Simulation summary

formula & symmetry & functional & a$_{exc}$ (Wannier-Mott) [angstrom] & Wannier-Mott exciton binding energy [eV] \\
\hline
SnAc$_{2}$Cl$_{2}$ & P$\bar{3}$m1 & the Wannier-Mott model (on r²SCAN's masses and permittivity) & 19.3 & 0.043 \\
BaLiAs & P$\bar{6}$m2 & the Wannier-Mott model (on r²SCAN's masses and permittivity) & 34.9 & 0.026 \\
monoclinic Cu$_{2}$SiS$_{3}$ & - & the Wannier-Mott model (on r²SCAN's masses and permittivity) & 19.7 & 0.048 \\
CdGeN$_{2}$ & I$\bar{4}$2d & the Wannier-Mott model (on r²SCAN's masses and permittivity) & 33.4 & 0.034 \\
Ga$_{4}$GeSiTe$_{2}$ & P$\bar{4}$2c & the Wannier-Mott model (on r²SCAN's masses and permittivity) & 57.1 & 0.010 \\
Al$_{3}$CdLiAs$_{4}$ & P6$_{3}$mc & the Wannier-Mott model (on r²SCAN's masses and permittivity) & 33.7 & 0.024 \\
CsCd2Br5 & Cmmm & the Wannier-Mott model (on r²SCAN's masses and permittivity) & 9.2 & 0.198 \\
AlGaCuSbTe$_{2}$ & Imm2 & the Wannier-Mott model (on r²SCAN's masses and permittivity) & 97.4 & 0.007 \\
HgCdGeTe4 & I-4 & the Wannier-Mott model (on r²SCAN's masses and permittivity) & 110.0 & 0.006 \\
Al$_{3}$PS$_{3}$ & Pmm2 & the Wannier-Mott model (on r²SCAN's masses and permittivity) & 9.6 & 0.144 \\
In$_{3}$Zn$_{4}$N$_{5}$F$_{2}$ & I$\bar{4}$m2 & the Wannier-Mott model (on r²SCAN's masses and permittivity) & 47.0 & 0.023 \\
Zn$_{3}$HgO$_{4}$ & I$\bar{4}$m2 & the Wannier-Mott model (on r²SCAN's masses and permittivity) & 12.7 & 0.118 \\
cubic In$_{2}$CdS$_{4}$ & - & the Wannier-Mott model (on r²SCAN's masses and permittivity) & 27.3 & 0.041 \\
Cd$_{3}$Ba$_{4}$Li$_{2}$As$_{6}$ & Cmcm & the Wannier-Mott model (on r²SCAN's masses and permittivity) & 24.3 & 0.028 \\
Zn2P2S6 & C2/m & the Wannier-Mott model (on r²SCAN's masses and permittivity) & 8.8 & 0.136 \\
Sr$_{2}$KSbS$_{4}$ & Cm & the Wannier-Mott model (on r²SCAN's masses and permittivity) & 11.5 & 0.131 \\
LiAg3O2 & Ibam & the Wannier-Mott model (on r²SCAN's masses and permittivity) & 9.1 & 0.118 \\
Ca2PI & R-3m & the Wannier-Mott model (on r²SCAN's masses and permittivity) & 8.2 & 0.163 \\
wurtzite-stannite Cu2CdGeS4 & Pmn21 & the Wannier-Mott model (on r²SCAN's masses and permittivity) & 37.5 & 0.024 \\
Hg$_{3}$Te$_{2}$Br$_{2}$ & I2$_{1}$3 & the Wannier-Mott model (on r²SCAN's masses and permittivity) & 9.9 & 0.107 \\
Zn4PTe2I & I-4 & the Wannier-Mott model (on r²SCAN's masses and permittivity) & 41.1 & 0.024 \\
Li$_{2}$TeS$_{3}$ & P2$_{1}$/c & the Wannier-Mott model (on r²SCAN's masses and permittivity) & 17.5 & 0.061 \\
MgSr$_{2}$As$_{2}$ & Cmc2$_{1}$ & the Wannier-Mott model (on r²SCAN's masses and permittivity) & 26.2 & 0.037 \\
InCaNaSb$_{2}$ & Cmc2$_{1}$ & the Wannier-Mott model (on r²SCAN's masses and permittivity) & 114.8 & 0.005 \\